{"formula": "orthorhombic ordered Sc₀.₈Al₀.₂N", "sg": "Immm, no. 71", "case": "+4.5% (001) biaxial strain", "xc": "MACE-MPA-0 (machine-learned potential)", "E(ε) − E(0) [meV/atom]": 60.75, "mean in-plane stress σ∥ (positive = tensile) [GPa]": 18.60}
{"formula": "HfSi5N8", "sg": "I-4", "case": "+1.6% uniaxial strain along [001]", "xc": "PET-MAD-S 1.6 (machine-learned potential)", "E(ε) − E(0) [meV/atom]": 1.371, "σ_uniaxial (tensile > 0) [GPa]": 2.716}
{"formula": "monoclinic YNbO₄ (yttrium niobium oxide)", "sg": "P2₁, no. 4", "case": "uniaxially strained by +0.75% along [001]", "xc": "MACE-MPA-0 (machine-learned potential)", "E(ε) − E(0) [meV/atom]": 0.430, "σ_uniaxial (tensile > 0) [GPa]": 1.477}
{"formula": "monoclinic Co-Pt-Ni compound Co₃Pt₂Ni₃", "sg": "Pm, no. 6", "case": "+4.5% strain along [010], no Poisson relaxation", "xc": "SevenNet-0 (machine-learned potential)", "E(ε) − E(0) [meV/atom]": 27.83, "σ_uniaxial (tensile > 0) [GPa]": 14.94}